Simulation summary

[RPBE] beta-LiPb [No. 221] (remark: not checked against measurements; the lattice has imaginary phonons at 295 K in one or more functionals): squared Drude plasma energy = 76.6 eV²